- trigonal aluminum antimonate (AlSbO4) [P3221]: rSCAN electron effective mass m* 0.49 mₑ
- tetragonal silica (SiO2) [I41/amd]: rSCAN (remark: doubtful: it includes the strain energy of another functional's geometry) energy difference ΔE with respect to the P41212 phase 189.3 meV atom⁻¹